Computed values

α-cristobalite SiO2(101) surface with 4.9 single silanol groups per nm², band of the N-Si stretch of SiH bonded to two N and O (mixed with the symmetric N-C stretch of CH3 bonded to N; one mode per cell) at the reacting site after the step Hf-O-H* + SiH(NMe2)3 → Hf-O-SiH(NMe2)2* + HNMe2 (earlier: HfCl4 binds at O-H and loses Cl as HCl, then H2O replaces the grafted group's Cl with OH, releasing HCl (three times)), simulation cell of 1.6 nm²
functional: DFT (PBEsol)
remark: such values missed their lab check in r2SCAN+rVV10; the product may have lower forms
harmonic wavenumber: 594 cm⁻¹